1. C2/c Y2GeO5(110) on Fd-3m C(100): r2SCAN+rVV10 with HSE06 band edges valence offset (film less substrate) -3.05 eV, conduction offset (film less substrate) -2.49 eV
2. cubic AlP(110)/orthorhombic Y3TaO7(100) junction: r2SCAN+rVV10 with HSE06 band edges valence offset (film less substrate) 2.00 eV, conduction offset (film less substrate) -0.797 eV
3. tetragonal MgF2(101)/tetragonal SnO2(101) junction, coincidence cell 2: r2SCAN+rVV10 with HSE06 band edges valence offset (film less substrate) -2.65 eV, conduction offset (film less substrate) 4.13 eV
4. orthorhombic SrSnO3(010)/tetragonal Ba3TiS5(001) junction: r2SCAN+rVV10 with HSE06 band edges valence offset (film less substrate) -2.79 eV, conduction offset (film less substrate) -1.42 eV
5. cubic MgO(100)/tetragonal PbTiO3(210) junction: r2SCAN+rVV10 with HSE06 band edges valence offset (film less substrate) -1.25 eV, conduction offset (film less substrate) 2.59 eV
6. cubic KH(100)/cubic Sc2O3(110) junction: r2SCAN+rVV10 with HSE06 band edges valence offset (film less substrate) 0.870 eV, conduction offset (film less substrate) -0.309 eV
7. cubic SrS(100)/orthorhombic Ag2GeS3(100) junction: r2SCAN+rVV10 with HSE06 band edges valence offset (film less substrate) 0.136 eV, conduction offset (film less substrate) 1.93 eV
8. cubic CdS(110)/rhombohedral Ba3W2O9(01-12) junction: r2SCAN+rVV10 with HSE06 band edges valence offset (film less substrate) 1.47 eV, conduction offset (film less substrate) -1.34 eV